First-principles data

HSE06-D3(BJ)//r2SCAN+rVV10 gives the etch reaction YF3(s) + 3 H(Me2amd)(g) → Y(Me2amd)3(g) + 3 HF(g) (Me2amd = N,N'-dimethylacetamidinate) of bulk YF3 crystal [Pnma] (remark: only r2SCAN+rVV10 has a lab check's verdict) a net reaction energy per atom removed of 5.37 eV.
r2SCAN on r2SCAN+rVV10 geometries gives a surface O atom (bonded to O and 5 La; 3.5 Å below the adsorbate-free surface's top heavy atom) beside reacted ClF3 (split into ClF2 (on La) and F (on La)) on hydroxylated hexagonal La2O3(0001), with 10.0 OH per nm² (coverage 0.83 per nm²) (remark: one of several forms of this termination; the surface is metastable, as it has a lower form; other products may be lower; a little less sure, as it converged slowly) a Bader atomic charge q(O) in the core-hole final state, hole charge counted of -0.44 e.
optB86b-vdW predicts that a 5-layer stack of MoS2 in AbA BcB AbA BcB CbC stacking (sites lettered from the bottom, anions in capitals) (remark: not checked against measurements; this method probably binds layers somewhat too strongly) has an interlayer binding energy per unit area per interface of 25.26 meV Å⁻².
r2SCAN+rVV10 gives the Sb_5 cluster on a 1T-SnS2 monolayer (lowest heaped or upright form) a d_min(Sb-Sb) in the cluster of 2.82 Å, a shortest distance to a surface S atom of 2.53 Å, a net Bader charge of the cluster of 0.69 e, a cluster-projected net spin moment, Hirshfeld scheme of 0.0 Bohr magnetons and an adhesion energy relative to the free cluster frozen in its supported geometry (positive = bound) of 1.19 eV.
r2SCAN predicts that lanthanum diffusing by the vacancy mechanism in Ti5Si3 [P63/mcm] (on Ti's site, paired with a vacancy of Ti) (remark: not checked against measurements; an upper bound; activation energies built on it missed their lab check) has a migration barrier Em (∥ [001]) of 3.14 eV, an upper bound on the 3D migration barrier of 4.74 eV and an E_saddle,max (solute hops) − E_min (solute–vacancy pair) of 0.77 eV.
r2SCAN predicts that an O atom (neighbours Ga at 1.95 Å (which has 5 O), Ga at 1.99 Å (6 O), In at 2.13 Å (6 O), Ga at 2.34 Å (5 O); 2.4 Å from the defect) at interstitial H (charge -1; as H on metal; nearest metals Ga at 1.7 Å, Ga at 1.9 Å, In at 3.3 Å, Ga at 3.4 Å and Ga at 3.4 Å) in amorphous In-Ga-O with In:Ga = 1:2 (remark: not checked against measurements; a learned potential made the glass; usually not the lowest form at this charge; without the cell's charged background, about 0.2 eV higher per unit of positive charge; with the core hole its sign may differ) has an initial-state O 1s core-level binding energy shift relative to the O average in the defect-free film of -0.60 eV and an O 1s binding energy shift without final-state effects, relative to the same atom in the absence of the defect of -0.67 eV.
LAK on r2SCAN geometries predicts that an O atom (bonded to 1 In, 2 Ga and 1 Zn; 3.05 Å from the defect) at an O vacancy holding one H (charge +1; as H on metal; the missing O was bonded to 1 In and 3 Ga; nearest metals Ga at 1.9 Å, Ga at 2.1 Å, Ga at 2.5 Å, In at 2.5 Å and Ga at 3.2 Å) in amorphous In-Ga-Zn-O (In:Ga:Zn = 1:4:1) (remark: such values missed their lab check; a learned potential made the glass) has a C_Q(¹⁷O) of 2.73 MHz.
r2SCAN gives an O atom (bonded to 2 In and 1 Ga at 1.85 to 2.13 Å) (the higher in coupling of 2 such) in amorphous In-Ga oxide (In:Ga = 1:1) (defect-free, quenched sample 8) (remark: such values missed their lab check; a learned potential made the glass) a C_Q(¹⁷O) of 5.12 MHz and an electric field gradient asymmetry parameter of 0.05.